Simulation summary

[HSE06] Sc₂TeO₆ [P321, no. 150]: formation energy = -2.57 eV per atom